{"compound": "ordered Mg0.5Zn0.5Se0.5Te0.5", "space_group": "R3m, no. 160", "method": "PBEsol", "hole mass (harmonic mean over directions) [m_e]": 0.249, "shear modulus (Hill average) [GPa]": 18.16, "Young's modulus (Hill average) [GPa]": 48.41, "elastic constant C11 [GPa]": 80.72, "elastic constant C12 [GPa]": 36.74}
{"compound": "Sr3La4O9", "space_group": "R32, no. 155", "method": "PBEsol", "lowest optical phonon at the zone centre (negative if imaginary) [cm⁻¹]": -55.73, "mean electronic relative permittivity": 4.160, "long-wavelength refractive index (mean over directions)": 2.040, "birefringence (extraordinary less ordinary index)": -0.003}
{"compound": "In4AuSb5", "space_group": "Imm2", "method": "r²SCAN", "density of states within about 0.4 eV of the Fermi level [states/eV per atom]": 0.410}
{"compound": "AlGa2P3Ge3S3", "space_group": "P31m, no. 157", "method": "rVV10", "bulk modulus [GPa]": 36}
{"compound": "Sc2YN3", "space_group": "P21/m, no. 11", "method": "r²SCAN", "formation energy [eV per atom]": -2.10}
{"compound": "LaNaOTe", "space_group": "P4/nmm, no. 129", "method": "PBEsol", "formation energy [eV per atom]": -2.16}
{"compound": "ordered GaMo0.5W0.5O4F", "space_group": "P-4m2, no. 115", "system": "-1.6% uniaxial deformation along [100]", "method": "PBEsol", "lowest optical phonon at the zone centre (negative if imaginary) [cm⁻¹]": -83.19}
{"compound": "Cu3In2Ge", "space_group": "P6/mmm, no. 191", "method": "r²SCAN", "volume [Å³ per atom]": 17.5}
{"compound": "ordered PbS0.2Se0.8", "space_group": "C2/m, no. 12", "method": "PET-MAD-S 1.6 (machine-learned potential)", "lowest optical phonon at the zone centre (negative if imaginary) [cm⁻¹]": 34.78}
{"compound": "TiNbGe2Si2", "space_group": "F222, no. 22", "method": "PBEsol", "lowest optical phonon at the zone centre (negative if imaginary) [cm⁻¹]": 126.8, "electron-phonon coupling constant λ": 0.207, "electrons' mean free path at 300 K [nm]": 17.17}
{"compound": "PtSnSeS2", "space_group": "C2/m, no. 12", "system": "-2.25% biaxial (010) strain at constant perpendicular cell length", "method": "rVV10", "remark": "without LO-TO splitting", "highest zone-center phonon [cm⁻¹]": 355}
{"compound": "SnMo3Se8", "space_group": "R-3, no. 148", "method": "LDA", "remark": "doubtful: it includes the strain energy of another functional's geometry", "formation energy [eV per atom]": -0.21}
{"compound": "TeSe3O", "space_group": "P1", "system": "+2% biaxial strain in the (010) plane", "method": "HSE06", "lattice constant a [Å]": 4.589, "lattice constant b [Å]": 6.411, "lattice constant c [Å]": 10.66, "density [g/cm³]": 4.200, "mean distance to the nearest neighbour [Å]": 2.160}
{"compound": "MnCuP4", "space_group": "P2/m, no. 10", "method": "SevenNet-l3i5 (machine-learned potential)", "volume [Å³ per atom]": 13.9}
{"compound": "AgBSe2", "space_group": "C2/m, no. 12", "method": "HISS", "density of states within about 0.2 eV of the Fermi level [states/eV per atom]": 0.235}
{"compound": "InP", "method": "DD-RSH-CAM", "calculated band gap [eV]": 1.30, "lab value": "band gap = 1.35 eV (300 K)"}